With r²SCAN on HSE06 geometries, we obtain for Li on Ga's site next to interstitial H in beta-Ga2O3 (C2/m) (charge 0, spin 1/2, on the Ga site with 4 O at a mean 1.84 Å, about C1 symmetry, nucleus: Ga with 6 O at 1.92 to 2.08 Å, 2.0 Å from the atom with the most spin) (remark: the isotropic part lacks core polarization; in a test radical the isotropic part was over 25% off the all-electron value) an isotropic ⁶⁹Ga hyperfine coupling a of -58.6 MHz and an axial ⁶⁹Ga hyperfine coupling b (A∥ = a + 2b) of -0.51 MHz. Calculations on the reaction SbH* → Sb* + H* (decomposition of an adsorbed fragment; the group's H moves to a surface Ge atom that is bonded to its site) bridging neighbouring atoms of two dimers in one row (Ge and Ge) on 2×1-reconstructed Si(001) surface with its top layer of Ge, otherwise clean (2.36 nm² cell) with HSE06-D3(BJ)//r²SCAN+rVV10 (remark: not checked against measurements) yield a reaction energy (to the product, at the best site found) of -0.89 eV. With r²SCAN+rVV10, we obtain for a surface Ta atom (bonded to 5 N, and to Ga of the adsorbate; 0.7 Å below the adsorbate-free surface's top heavy atom) beside reacted GaCl3 (split into Cl2Ga (on Ta) and Cl (on Ta)) on bare cubic TaN(100), distorted (coverage 0.65 per nm²) (remark: the thin slab distorts; the surface is metastable, as it has a lower form; other products may be lower) a shortest bond length Ta-N of 2.16 Å, a longest bond length Ta-N of 2.33 Å and a bond length Ta-Ga (to the adsorbate) of 2.78 Å. Calculations on the rock-salt phase of Al₀.₆₇Sc₀.₃₃N containing 2.08 at.% Zn (cation basis) and 2.08 at.% O (anion basis) (stress-free, one quasi-random Al31Sc16ZnN47O cell) with HSE06 on r²SCAN+rVV10 geometries (remark: this method missed its lab check) yield a calculated band gap (counting any defect levels) of 2.66 eV. Calculations on a single Zn atom adsorbed on 4H-SiC(0001) whose top-layer Si atoms each carry one H with transition-state theory on rev-vdW-DF2 (remark: the same calculation in r2SCAN+rVV10 missed its lab check on barriers; a barrier under about 0.01 eV isn't resolved; the prefactor is assumed, and may be tenfold off; only a scale, as the barrier is under 3 kT) yield a rate per path of hopping in the easiest direction (25 °C) of 6e+12 s⁻¹, a rate per path of hopping in the easiest direction (100 °C) of 7.5e+12 s⁻¹, a rate per path of hopping in the easiest direction (250 °C) of 1.1e+13 s⁻¹ and a rate per path of hopping in the easiest direction (400 °C) of 1.4e+13 s⁻¹. Calculations on one indium atom incorporated on the titanium sublattice of Ti₅Si₃ at 3.8 Å below the Si/Ti-terminated (0001) face with r²SCAN+rVV10 on rescaled rev-vdW-DF2 geometries (remark: the same calculation in rev-vdW-DF2 missed its lab check on pure metals; the slab may have a lower magnetic state) yield a substitution energy (In taken from gaseous InH3 minus 3/2 H2, Ti returned to solid Ti) of 0.57 eV. Calculations on a palladium substitutional next to a hydrogen interstitial in Si (in its lowest form at each charge) with HSE (remark: the spin is unsure; it may have changed its form) yield a change in formation energy at +2% biaxial strain in the (001) plane in the most favourable orientation (charge -1, Fermi level at the valence band top) of -447 meV. With DD-PBE0, we obtain for a single Cl-for-O substitution in an amorphous oxide with cation composition In:Ga:Zn = 1:3:2 (at an O site originally bonded to Ga at 1.79 Å, Zn at 1.94 Å, Zn at 2.10 Å, In at 2.41 Å) (remark: a learned potential made the glass; not checked against measurements; one site in one model; includes a lasting rearrangement of the glass) a Fermi level, counted upwards from the conduction band minimum, at which the ion takes two electrons and parts into a neutral O vacancy and a distant ion (charge +1) of -0.82 eV. With rev-vdW-DF2, we obtain for the AlCl₃/NiAl(110) adsorption system (Al/Ni-terminated, 3.2 PF₃/nm² preadsorbed) (0.94 nm² cell) a net Bader charge on the adsorbate of -0.23 e, a work function change on adsorption of 0.32 eV and a highest harmonic wavenumber of the adsorbate of 506 cm-1. Calculations on the decomposition of surface-bound CHCHCHCHCCH to surface-bound CHCHCCHCCH and hydrogen adatom on Ir(100) with r²SCAN+rVV10//rev-vdW-DF2 (remark: not checked against measurements) yield a reaction energy (each species adsorbed separately) of -0.19 eV. With GGA-PBEsol, we obtain for Re on Au's site next to a vacancy of Au in Au (Fm-3m) (in the lowest form on its migration path) (remark: this method missed its lab check) a relaxation volume of -9.2 Å³. With r²SCAN on HSE06 geometries, we obtain for Na on Zn's site next to S on O's site in wurtzite ZnO (P63mc) (charge 0, spin 1/2, about C3v symmetry, nucleus: Zn with 4 O at 1.98 Å, 3.15 Å from the atom with the most spin) (remark: this charge is never the stable one; the isotropic part lacks core polarization) an isotropic ⁶⁷Zn hyperfine coupling a of -6.48 MHz and an axial ⁶⁷Zn hyperfine coupling b (A∥ = a + 2b) of 0.01 MHz.